Task: estimate the DFT-r2SCAN result for a Zn atom (bonded to 4 O; to 5 O without the defect; 3.08 Å from the defect) at an O vacancy holding one H (charge -1; as H on metal; the missing O was bonded to 2 In and 2 Zn; nearest metals In at 2.2 Å, In at 2.3 Å, Zn at 2.4 Å, Ga at 2.9 Å and Zn at 3.0 Å) in amorphous mixed oxide of indium, gallium and zinc in the atomic proportions 2:1:3 (remark: such values missed their lab check; a learned potential made the glass; it may ionize in a larger cell; metals trap two of the electrons, and in HSE06 such forms are almost never as stable as charge +1).
Answer: quadrupole coupling C_Q of ⁶⁷Zn -16.5 MHz and field-gradient asymmetry η 0.44

Q: What does LAK on r2SCAN geometries give for a Zn atom (neighbours O at 1.92, 2.00 and 2.45 Å; H at 1.61 Å; nearest metal Zn at 2.75 Å; 1.61 Å from the defect) at an O vacancy with one H 2.5 Å away (charge -1; as H on metal; the missing O was bonded to 1 Ga and 2 Zn; the metals nearest to the vacant site are Zn at 1.3 Å, Ga at 1.7 Å, Ga at 2.8 Å, Zn at 2.9 Å and Zn at 3.4 Å) in amorphous mixed oxide of indium, gallium and zinc in the atomic proportions 1:3:6 (remark: such values missed their lab check; a learned potential made the glass; metals trap two of the electrons, and in HSE06 such forms are almost never as stable as charge +1)?
A: The quadrupole coupling C_Q of ⁶⁷Zn is 34.6 MHz and the field-gradient asymmetry η is 0.58.

Task: estimate the HSE06 on r2SCAN geometries result for a Zn atom (bonded to 4 O at 1.90 to 2.09 Å) in non-crystalline Ga-Zn oxide of metal composition Ga:Zn = 2:1 (defect-free, quenched sample 8) (remark: such values missed their lab check; a learned potential made the glass).
Answer: quadrupole coupling C_Q of ⁶⁷Zn 25.8 MHz

Task: estimate the LAK on r2SCAN geometries result for a Zn atom (bonded to 4 O; 3.26 Å from the defect) at an O vacancy with one H 2.4 Å away (charge -1; as H on metal; the missing O was bonded to 1 Ga and 2 Zn; the metals nearest to the vacant site are Ga at 1.4 Å, Zn at 1.6 Å, Zn at 1.7 Å, Ga at 3.3 Å and Ga at 3.4 Å) in non-crystalline Ga-Zn oxide of metal composition Ga:Zn = 1:1 (remark: such values missed their lab check; a learned potential made the glass; metals trap two of the electrons).
Answer: quadrupole coupling C_Q of ⁶⁷Zn 36.2 MHz

Q: What does HSE06 on r2SCAN geometries give for a Zn atom (bonded to 4 O and 1 H; to 4 O without the defect; 2.18 Å from the defect) at an O vacancy with one H 3.7 Å away (charge -1; as H on metal; the missing O was bonded to 1 In, 1 Ga and 2 Zn; the metals nearest to the vacant site are Ga at 1.2 Å, Ga at 1.7 Å, Ga at 2.8 Å, Zn at 3.0 Å and In at 3.3 Å) in amorphous InGaZnO4 quenched at 3 K/ps (remark: such values missed their lab check; a learned potential made the glass; it may ionize in a larger cell; metals trap two of the electrons, and in HSE06 such forms are almost never as stable as charge +1)?
A: The quadrupole coupling C_Q of ⁶⁷Zn is -37.7 MHz.

Q: What does HSE06 on r2SCAN geometries give for a Zn atom (bonded to 4 O; 2.55 Å from the defect) at interstitial H (charge -1; as a hydroxyl; nearest metals Zn at 2.5 Å, Zn at 2.7 Å, In at 2.8 Å, In at 2.8 Å and In at 2.9 Å) in non-crystalline In-Zn oxide of metal composition In:Zn = 5:1 (remark: such values missed their lab check; a learned potential made the glass; it may ionize in a larger cell; metals trap two of the electrons, and in HSE06 such forms are almost never as stable as charge +1)?
A: The quadrupole coupling C_Q of ⁶⁷Zn is -22.6 MHz.

Task: estimate the HSE06 on r2SCAN geometries result for a Zn atom (bonded to 4 O; 3.42 Å from the defect) at an O vacancy holding two H (charge +2; as one H on metal and a hydroxyl; the missing O was bonded to 2 Ga and 1 Zn; nearest metals Ga at 1.7 Å, Zn at 2.0 Å, Ga at 2.9 Å, Zn at 3.0 Å and Ga at 3.3 Å) in non-crystalline Ga-Zn oxide of metal composition Ga:Zn = 1:5 (remark: such values missed their lab check; a learned potential made the glass; the sign means little, as η is near 1).
Answer: quadrupole coupling C_Q of ⁶⁷Zn 21.7 MHz

Q: What does LAK on r2SCAN geometries give for a Zn atom (with a share of the trapped electrons; neighbours O at 1.96, 2.04 and 2.10 Å; nearest metal Ga at 2.44 Å; 3.69 Å from the defect) at interstitial H (charge -1; as a hydroxyl; nearest metals Ga at 2.4 Å, Zn at 2.5 Å, Zn at 2.5 Å, Zn at 2.7 Å and Zn at 2.7 Å) in non-crystalline Ga-Zn oxide of metal composition Ga:Zn = 1:2 (remark: such values missed their lab check; a learned potential made the glass; metals trap two of the electrons, and in HSE06 such forms are almost never as stable as charge +1; includes a lasting rearrangement of the glass)?
A: The quadrupole coupling C_Q of ⁶⁷Zn is -18.8 MHz and the field-gradient asymmetry η is 0.18.